{"compound": "gas-phase RuI homolysis to Ru and I", "method": "B2GP-PLYP-D3(BJ)//ωB97X-D3(BJ)", "remark": "not checked against measurements; includes a large, rough spin-orbit shift; an atom's spin-orbit lowering may be too small", "dissociation energy at 0 K [eV]": 2.62}